DFT results

formula & space group & case & experimental value & theory & enthalpy of formation [eV/atom] \\
\hline
GdRu$_2$CP & Cmcm, no. 63 & - & - & r²SCAN & -0.75 \\
PdAlO$_2$ & R$\bar{3}$m, no. 166 & - & - & r²SCAN & -2.23 \\
Sr3Co2O5Cl2 & I4/mmm & - & - & r2SCAN+U+rVV10 & -2.27 \\
Y(BH$_4$)H$_2$ & P$\bar{3}$, no. 147 & - & - & GGA-PBE & -0.32 \\
SmCd$_3$ & P6$_3$/mmc, no. 194 & - & - & GGA-PBEsol & -0.33 \\
monoclinic MnSb$_2$S$_4$ & - & - & - & r²SCAN & -0.53 \\
Rh$_5$PtB$_2$ & Pmn2$_1$, no. 31 & - & - & r²SCAN & -0.21 \\
NaAgTiF6 & P-31c & - & - & r²SCAN & -3.00 \\
LiZnGe & P$\bar{6}$m2, no. 187 & - & - & r²SCAN & -0.27 \\
CaAl2S4 & I-4 & - & - & r²SCAN & -1.59 \\
BaNiP$_2$ & Cmcm, no. 63 & - & - & r²SCAN & -0.91 \\
Y$_5$Mo$_2$O$_{12}$ & C2/m, no. 12 & - & - & r2SCAN+U & -3.34 \\
Ca$_3$Au$_4$Ga$_4$ & Immm, no. 71 & - & - & r²SCAN & -0.61 \\
Fr$_4$Sb$_2$S$_5$ & P2/c, no. 13 & - & - & r2SCAN+rVV10 & -1.02 \\
ThSnN$_3$ & Pbam, no. 55 & - & - & r²SCAN & -0.61 \\
YNiAl4Si2 & R-3m & - & - & GGA-PBE & -0.45 \\
L12 NiPt$_3$ & Pm$\bar{3}$m, no. 221 & - & - & GGA-PBEsol & -0.06 \\
As2O3 & Fdd2 & - & As2O3 (phase not stated): formation enthalpy -157 kcal/mol (298 K) & r2SCAN+rVV10 & -1.27 \\
Ca7Mn3F20 & P21/c & - & - & r2SCAN+U & -3.85 \\
Ti$_3$VMo$_3$ & Pmm2, no. 25 & treated as non-magnetic & - & r2SCAN+rVV10 & 0.00 \\
RaBa$_3$Ta$_2$O$_9$ & P$\bar{3}$m1, no. 164 & - & - & HSE & -2.98 \\
MnWO4 (manganese tungstate) & I41md & - & MnWO4 (monoclinic, P2/c): formation enthalpy -1305 kJ/mol, or -2.254 eV/atom (298 K) & GGA-PBEsol & -1.91 \\
BaRu(CN)$_2$ & P2$_1$/m, no. 11 & - & - & r²SCAN & -0.19 \\
ThTeCl$_2$ & Pnma, no. 62 & - & - & r²SCAN & -2.07 \\
Cs$_2$CoBr$_4$ & Pnma, no. 62 & - & - & r2SCAN+U+rVV10 & -1.52 \\
CsMg4Bi3 & P4/mmm & - & - & r2SCAN+rVV10 & -0.49 \\
orthorhombic CrI$_2$ & - & - & formation enthalpy -159 kJ/mol (orthorhombic) & r2SCAN+rVV10 & -0.59 \\
BaPb$_2$IF$_5$ & P4/nmm, no. 129 & - & - & r2SCAN+rVV10 & -2.88 \\
EuGaF$_5$ & P2$_1$, no. 4 & - & - & r2SCAN+rVV10 & -3.46 \\
Sb$_2$AsTe$_2$ & C2/m, no. 12 & - & - & r2SCAN+rVV10 & -0.05 \\
KAuSe & Cmcm, no. 63 & - & - & r²SCAN & -0.85 \\
La2ScGa3 & P63/mmc & - & - & r²SCAN & -0.65 \\